DFT results

RPBE on rescaled r2SCAN geometries run on Cu (Fm-3m, #225), cleavage along a (111) plane doped with Y at Cu sites, 4.52 Y atoms/nm² (1 per 4 primitive surface cells), charge-neutral supercell, cleaved between atomic layers 2.06 Å apart (remark: not checked against measurements) finished: change in unrelaxed cleavage energy per Y atom with respect to the pristine crystal = -0.90 eV, critical stress σc for rigid cleavage, estimated at the r²SCAN peak-stress opening = 8.93 GPa, relative change in peak traction compared with the pure crystal, estimated at the r2SCAN peak opening = -48.5 %
r2SCAN+rVV10 on r2SCAN geometries run on AlN (P63mc, #186), cleavage along a (10-10) plane doped with Y at Al sites, B4 structure, planar density of yttrium atoms 1.62/nm², equivalent to 1 in 4 primitive cells of the plane, zero net cell charge, atomic layers 1.79 Å apart at the cleavage plane, each half ending in Al and N (remark: not checked against measurements) finished: change in unrelaxed cleavage energy per Y atom with respect to the pristine crystal = -1.38 eV, critical stress σc for rigid cleavage, estimated at the r²SCAN peak-stress opening = 42.4 GPa, relative change in peak traction compared with the pure crystal, estimated at the r2SCAN peak opening = -6.5 %